Zr-Al compound Zr2Al3 in P4/m, (110) surface, 9.4 Å film; r2SCAN meta-GGA; E_surf: 2.22 J/m2
Mg-Y-In compound Mg2Y3In in P-3m1, (10-10) surface, 9.1 Å film; rev-vdW-DF2 (remark: doubtful: it includes the strain energy of another functional's geometry); E_surf: 1.18 J/m2
Ni-Au-Cu compound Ni2AuCu in I-4m2, (100) surface, 3.7 Å film; EAM (force field); E_surf: 1.52 J/m2
Mg-Ir-Cu compound Mg4IrCu2 in R-3m, (0001) surface, 14.1 Å film; r²SCAN+SOC; E_surf: 0.90 J/m2
body-centered cubic gold (311) surface, 12.2 Å film; OFR2 (remark: doubtful: it includes the strain energy of another functional's geometry); E_surf: 0.89 J/m2; vs observed: Au (Fm-3m): mean surface energy = 1.37 J/m² (measurement temperature uncertain)
ordered W1.5Mo1.5Al (10-10) surface in R32, 6.0 Å film; EAM (force field); E_surf: 1.88 J/m2
Pt-Sn compound Pt2Sn5 in R-3m, (10-11) surface, 3.9 Å film; HSE06 hybrid DFT (remark: doubtful: it includes the strain energy of another functional's geometry); E_surf: 0.60 J/m2
BBrCl4Sc4 (010) surface in C2/m, 7.1 Å film; r²SCAN+SOC (remark: doubtful: it includes the strain energy of another functional's geometry); E_surf: 0.99 J/m2
N2PU2 (11-20) surface in P-3m1, 5.6 Å film; DFT-LDA (remark: doubtful: it includes the strain energy of another functional's geometry); E_surf: 1.96 J/m2
Sc-Pd-Au compound ScPd3Au3 in R-3, (10-11) surface, 11.8 Å film; DFT-LDA (remark: doubtful: it includes the strain energy of another functional's geometry); E_surf: 1.91 J/m2
Li2S (lithium sulfide) in P63/mmc, (11-20) surface, 5.8 Å film; r2SCAN meta-GGA; E_surf: 0.54 J/m2
Rh-Pd compound RhPd8 in I4/mmm, (110) surface, 11.6 Å film; WC (remark: doubtful: it includes the strain energy of another functional's geometry); E_surf: 1.95 J/m2
ordered Mg0.5Cd0.5Te (110) surface in Pmn21, 11.9 Å film; MS2 (remark: doubtful: it includes the strain energy of another functional's geometry); E_surf: 0.29 J/m2
Zr-Ti-Fe compound ZrTi2Fe3 in P4/mmm, (110) surface, 4.2 Å film; SevenNet-l3i5 (machine-learned potential); E_surf: 1.68 J/m2
gold gallium telluride AuGaTe3 in P-1, (010) surface, 6.4 Å film; mBEEF (remark: doubtful: it includes the strain energy of another functional's geometry); E_surf: 0.09 J/m2
full-Heusler MnRu2Sn (110) surface, 4.3 Å film; DFT (PBEsol) (remark: not the ground state); E_surf: 1.95 J/m2
SnGe4S2Se3 in R3m, (11-20) surface, 7.8 Å film; DFT (PBEsol); E_surf: 0.30 J/m2
Au-In-Sn compound Au3In3Sn in R-3, (11-20) surface, 8.2 Å film; HSE06 hybrid DFT (remark: doubtful: it includes the strain energy of another functional's geometry); E_surf: 0.46 J/m2
O4STe (100) surface in Ima2, 9.9 Å film; DFT (PBEsol); E_surf: 0.46 J/m2
palladium tin telluride Pd6SnTe2 in I4mm, (100) surface, 6.0 Å film; DFT (PBEsol); E_surf: 1.10 J/m2
Cd2Zn3Se2Te3 in Cm, (010) surface, 6.4 Å film; PBEsol+D3 (remark: doubtful: it includes the strain energy of another functional's geometry); E_surf: 0.57 J/m2
Ti-Ag compound Ti3Ag in P4/nmm, (100) surface, 5.7 Å film; HSE06 hybrid DFT (remark: doubtful: it includes the strain energy of another functional's geometry); E_surf: 1.80 J/m2
W-Rh-Pt compound WRhPt in I4mm, (100) surface, 6.9 Å film; DFT-LDA (remark: doubtful: it includes the strain energy of another functional's geometry); E_surf: 3.46 J/m2
Nb-Cu-Zn compound Nb2CuZn3 in P63/mmc, (10-10) surface, 4.3 Å film; MACE-MPA-0 (machine-learned potential); E_surf: 1.55 J/m2